Simulation summary

compound; case; method; remark; energy above the wurtzite phase [meV per formula unit]
Y-substituted Al0.75Sc0.25N in the rocksalt structure (Y cation-site fraction 2.08%); stress-free, one quasi-random Al35Sc12YN48 cell; LDA; the same calculation in r2SCAN+rVV10 missed its lab check; 67.3
GaN with dual cation substitution by Zn (4.17%) and Hf (4.17%) in the layered-hexagonal (h-BN-type) phase, layers held planar; stress-free, one quasi-random Ga44Zn2Hf2N48 cell; r2SCAN+rVV10; not checked against measurements; 429.3
rock salt AlN with Sr on 4.17% of the cation sites and Sn on 4.17% of the cation sites; stress-free, one quasi-random Al44Sr2Sn2N48 cell; PBEsol; the same calculation in r2SCAN+rVV10 missed its lab check; 307.4
zinc blende GaN with Ca on 4.17% of the cation sites and Zr on 4.17% of the cation sites; stress-free, one quasi-random Ga44Ca2Zr2N48 cell; LDA; not checked against measurements; 30.8
sphalerite-structure AlN:Sc (33.3 at.% of cations); stress-free, one quasi-random Al32Sc16N48 cell; PBEsol; not checked against measurements; 52.6
Si-doped layered hexagonal Al0.67Sc0.33N with charge-compensating cation vacancies (Si on 6.25%, vacancies on 2.08% of cation sites), layers held flat; stress-free, one quasi-random Al28Sc16Si3N48 cell; r2SCAN; not checked against measurements; 120.7
zinc-blende Al0.67Sc0.33N doped with 18.8% Zn on the cation sublattice and compensated by 6.25% vacancies on the N sublattice; stress-free, one quasi-random Al23Sc16Zn9N45 cell; PBEsol; not checked against measurements; 114.7
sphalerite-structure ZnO:Mg (16.7 at.% of cations); stress-free, one quasi-random Zn40Mg8O48 cell; LDA; not checked against measurements; 18.0
Mg-substituted ZnO in the rocksalt structure (Mg cation-site fraction 25%); stress-free, one quasi-random Zn36Mg12O48 cell; LDA; the same calculation in r2SCAN+rVV10 missed its lab check; 92.7
AlN in the NaCl (B1) structure with 12.5% silicon on the metal sites and compensating metal vacancies on 4.17% of them; stress-free, one quasi-random Al40Si6N48 cell; LDA; the same calculation in r2SCAN+rVV10 missed its lab check; 204.0
rock salt AlN with Lu on 8.33% of the cation sites; stress-free, one quasi-random Al44Lu4N48 cell; r2SCAN+rVV10; this method missed its lab check; 307.5
(Mg, Ta)-codoped AlN in the rocksalt structure (8.33% and 4.17% of cation sites, respectively); stress-free, one quasi-random Al42Mg4Ta2N48 cell; HSE06 on r2SCAN+rVV10 geometries; the same calculation in r2SCAN+rVV10 missed its lab check; 244.2
zinc blende Al0.67Sc0.33N with Mg on 2.08% of the cation sites and O on 2.08% of the anion sites; stress-free, one quasi-random Al31Sc16MgN47O cell; HSE06 on r2SCAN+rVV10 geometries; not checked against measurements; 111.3
rock salt GaN with Sc on 37.5% of the cation sites; stress-free, one quasi-random Ga30Sc18N48 cell; r2SCAN; the same calculation in r2SCAN+rVV10 missed its lab check; 352.5
rock salt Zn0.67Mg0.33O with Sr on 8.33% of the cation sites; stress-free, one quasi-random Zn28Mg16Sr4O48 cell; r2SCAN; the same calculation in r2SCAN+rVV10 missed its lab check; 82.9
zinc blende ZnO with Mg on 58.3% of the cation sites; stress-free, one quasi-random Mg28Zn20O48 cell; PBEsol; not checked against measurements; 36.5
h-BN-like AlN with 16.7% Gd substitution on the cation sublattice, layers constrained to be planar; stress-free, one quasi-random Al40Gd8N48 cell; HSE06 on r2SCAN+rVV10 geometries; not checked against measurements; 260.8
sphalerite-structure Al0.83Sc0.17N:Gd (2.08 at.% of cations); stress-free, one quasi-random Al39Sc8GdN48 cell; r2SCAN+rVV10; not checked against measurements; 75.6
zinc-blende Al0.75Sc0.25N doped with 12.5% Zn on the cation sublattice and compensated by 4.17% vacancies on the N sublattice; stress-free, one quasi-random Al30Sc12Zn6N46 cell; PBEsol; not checked against measurements; 64.1
rock salt GaN with Sc on 25% of the cation sites; stress-free, one quasi-random Ga36Sc12N48 cell; PBEsol; the same calculation in r2SCAN+rVV10 missed its lab check; 433.3
sphalerite-structure Al0.83Sc0.17N:Ga (33.3 at.% of cations); stress-free, one quasi-random Al24Ga16Sc8N48 cell; r2SCAN; not checked against measurements; 57.1
layered hexagonal (held flat) GaN with Ca on 25% of the cation sites and Ti on 25% of the cation sites; stress-free, one quasi-random Ga24Ca12Ti12N48 cell; HSE06 on r2SCAN+rVV10 geometries; not checked against measurements; 207.5
h-BN-like Al0.75Sc0.25N with 8.33% Ga substitution on the cation sublattice, layers constrained to be planar; stress-free, one quasi-random Al32Sc12Ga4N48 cell; r2SCAN; not checked against measurements; 148.2
rock salt Zn0.67Mg0.33O with Be on 8.33% of the cation sites; stress-free, one quasi-random Zn28Mg16Be4O48 cell; HSE06 on r2SCAN+rVV10 geometries; the same calculation in r2SCAN+rVV10 missed its lab check; 153.8
ZnO in the NaCl (B1) structure with 4.17% scandium on the metal sites and compensating metal vacancies on 2.08% of them; stress-free, one quasi-random Zn45Sc2O48 cell; r2SCAN; the same calculation in r2SCAN+rVV10 missed its lab check; 151.9
zinc blende GaN with Ca on 16.7% of the cation sites and Si on 16.7% of the cation sites; stress-free, one quasi-random Ga32Ca8Si8N48 cell; PBEsol; not checked against measurements; 29.1
AlN with dual cation substitution by B (16.7%) and Y (16.7%) in the layered-hexagonal (h-BN-type) phase, layers held planar; stress-free, one quasi-random Al32B8Y8N48 cell; r2SCAN; not checked against measurements; 264.7
AlN with dual cation substitution by Zn (25%) and Ta (12.5%) in the layered-hexagonal (h-BN-type) phase, layers held planar; stress-free, one quasi-random Al30Zn12Ta6N48 cell; HSE06 on r2SCAN+rVV10 geometries; not checked against measurements; 159.6
h-BN-like AlN with 2.08% B substitution on the cation sublattice, layers constrained to be planar; stress-free, one quasi-random Al47BN48 cell; PBEsol; not checked against measurements; 204.6
B-substituted Al0.75Sc0.25N in the rocksalt structure (B cation-site fraction 8.33%); stress-free, one quasi-random Al32Sc12B4N48 cell; HSE06 on r2SCAN+rVV10 geometries; the same calculation in r2SCAN+rVV10 missed its lab check; 182.0
(Mg, Ti)-codoped GaN in the rocksalt structure (16.7% and 16.7% of cation sites, respectively); stress-free, one quasi-random Ga32Mg8Ti8N48 cell; r2SCAN; the same calculation in r2SCAN+rVV10 missed its lab check; 490.1
h-BN-like Al0.75Sc0.25N with 4.17% Gd substitution on the cation sublattice, layers constrained to be planar; stress-free, one quasi-random Al34Sc12Gd2N48 cell; r2SCAN+rVV10; not checked against measurements; 142.1